[MS-PBEl] Nb2Se, thin (100)-oriented layer, film thickness ~14 Å: electron work function = 3.80 eV